Simulation summary

We ran DFT (r2SCAN) on Ga1 Ir1 Sc1 Ti1 in P4mm and found that its interband ε2 (0.5 eV) is 48, its interband ε2 (0.75 eV) is 39, its interband ε2 (1 eV) is 30, its interband ε2 (1.25 eV) is 33, its interband ε2 (1.5 eV) is 29 and its interband ε2 (2 eV) is 22.
When B1 Pt1 in I4/mmm is calculated with DFT (r2SCAN), the interband ε2 (0.5 eV) is 7.9, the interband ε2 (0.75 eV) is 9.7, the interband ε2 (1 eV) is 9.6, the interband ε2 (1.25 eV) is 9.6, the interband ε2 (1.5 eV) is 12 and the interband ε2 (2 eV) is 14.
When B5 Ca2 Os3 in C2 is calculated with DFT (r2SCAN), the interband ε2 (3 eV) is 11 and the interband ε2 (5 eV) is 9.6.
When La3 Mg4 Y1 in P4/mmm is calculated with DFT (r2SCAN), the interband ε2 (0.5 eV) is 51, the interband ε2 (0.75 eV) is 31, the interband ε2 (1 eV) is 34, the interband ε2 (1.25 eV) is 36, the interband ε2 (1.5 eV) is 27 and the interband ε2 (2 eV) is 17.